Calculated properties

r²SCAN gives Co10 Cr1 Ga5 Mn4 (R3̄m) a volume of 12 Å³ per atom.